First-principles data

Compound	Symmetry	Theory	Formation energy per atom [eV/atom]
Re12Os17	I-43m	r²SCAN	0.20